{"compound": "ordered GaP0.5Sb0.5", "space_group": "P-4m2", "system": "ε_biax = +1.5% in the (001) plane, all other strains zero", "method": "GGA-PBEsol", "ΔE vs. the undeformed cell [meV/atom]": 4.454, "average in-plane stress (σ_xx + σ_yy)/2 (tensile > 0) [GPa]": 2.055}
{"compound": "Sn3S5Se", "space_group": "P3m1", "system": "+1.5% [0001] uniaxial strain", "method": "SevenNet-l3i5+D3(BJ) (machine-learned potential)", "ΔE vs. the undeformed cell [meV/atom]": 0.396, "axial stress under uniaxial loading (tensile positive) [GPa]": 0.338}
{"compound": "zinc-blende silicon carbide", "system": "+1% [001] uniaxial strain", "method": "r2SCAN meta-GGA", "ΔE vs. the undeformed cell [meV/atom]": 1.114, "axial stress under uniaxial loading (tensile positive) [GPa]": 3.545}
{"compound": "1T-HfSe2", "space_group": "P-3m1", "system": "-0.5% uniaxial strain along [11-20]", "method": "PET-OMat-S+D3(BJ) (machine-learned potential)", "ΔE vs. the undeformed cell [meV/atom]": 0.198, "axial stress under uniaxial loading (tensile positive) [GPa]": -0.548}
{"compound": "ordered HfSn0.25Ge0.25Si0.5O4", "space_group": "P-4m2", "system": "-1.6% [001] uniaxial strain", "method": "GGA-PBEsol", "ΔE vs. the undeformed cell [meV/atom]": 3.322, "axial stress under uniaxial loading (tensile positive) [GPa]": -5.731}
{"compound": "BiSbTe3", "space_group": "R3m", "system": "uniaxial [11-20] strain of +1.5%, laterally clamped", "method": "PET-MAD-S 1.6+D3(BJ) (machine-learned potential)", "ΔE vs. the undeformed cell [meV/atom]": 1.410, "axial stress under uniaxial loading (tensile positive) [GPa]": 0.854}
{"compound": "aluminate sodalite Al6Cd4O12S", "system": "-2% [111] uniaxial strain", "method": "GGA-PBE", "ΔE vs. the undeformed cell [meV/atom]": 2.057, "axial stress under uniaxial loading (tensile positive) [GPa]": -1.992}
{"compound": "VScBa2N4", "space_group": "P4mm", "system": "(100) in-plane biaxial strain of -1.2%", "method": "PET-OMAD-S (machine-learned potential)", "ΔE vs. the undeformed cell [meV/atom]": 1.502, "average in-plane stress (σ_xx + σ_yy)/2 (tensile > 0) [GPa]": -1.216}
{"compound": "Al2CTe", "space_group": "R3m", "system": "[1-100]–[0001] shear strain: +3%", "method": "GGA-PBEsol", "ΔE vs. the undeformed cell [meV/atom]": 0.936, "shear stress [GPa]": 0.526}
{"compound": "elpasolite dipotassium sodium hexafluoroaluminate", "system": "(111) in-plane biaxial strain of +2%", "method": "r2SCAN meta-GGA", "ΔE vs. the undeformed cell [meV/atom]": 3.278, "average in-plane stress (σ_xx + σ_yy)/2 (tensile > 0) [GPa]": 1.932}
{"compound": "rutile tin dioxide", "system": "(001) in-plane biaxial strain of +3.6%", "method": "LAK", "ΔE vs. the undeformed cell [meV/atom]": 28.69, "average in-plane stress (σ_xx + σ_yy)/2 (tensile > 0) [GPa]": 10.07}
{"compound": "ordered Mg0.25Zn0.75O", "space_group": "P3m1", "system": "-1% [0001] uniaxial strain", "method": "GGA-PBEsol", "ΔE vs. the undeformed cell [meV/atom]": 0.513, "axial stress under uniaxial loading (tensile positive) [GPa]": -1.272}
{"compound": "Pb2GeSi5", "space_group": "Cmm2", "system": "+0.8% uniaxial strain along [001]", "method": "PET-OMat-S (machine-learned potential)", "ΔE vs. the undeformed cell [meV/atom]": 0.182, "axial stress under uniaxial loading (tensile positive) [GPa]": 0.361}
{"compound": "hafnium oxide (HfO2)", "system": "ultrathin sheet, under an in-plane biaxial strain of -1.2%", "method": "PET-MAD-S 1.6 (machine-learned potential)", "ΔE vs. the undeformed cell [meV/atom]": 5.685, "avg. in-plane σ_2D (tension > 0) [N/m]": -2.559}
{"compound": "orthorhombic lanthanum titanium trioxide", "system": "(001) in-plane biaxial strain of -0.75%", "method": "PET-OMat-S (machine-learned potential)", "ΔE vs. the undeformed cell [meV/atom]": 1.001, "average in-plane stress (σ_xx + σ_yy)/2 (tensile > 0) [GPa]": -1.699}
{"compound": "sulfur (S)", "space_group": "P3121", "system": "ε_biax = +2.25% in the (0001) plane, all other strains zero", "method": "r²SCAN+D4", "ΔE vs. the undeformed cell [meV/atom]": 1.057, "average in-plane stress (σ_xx + σ_yy)/2 (tensile > 0) [GPa]": 0.359}